Calculated properties

α-BaZn2As2, (011) face by r²SCAN+rVV10 → surface energy per unit area 0.86 J/m^2
Na2Pb3S4 (C2/m, monoclinic), (31-2) face by r²SCAN+rVV10 → surface energy per unit area 0.28 J/m^2
Rh2BiSb (P-6m2, hexagonal), (10-10) face by DFT (PBEsol) → surface energy per unit area 1.02 J/m^2
Rb3NbTe2Se2 (Pnma, orthorhombic), (011) face by r²SCAN+rVV10 → surface energy per unit area 0.27 J/m^2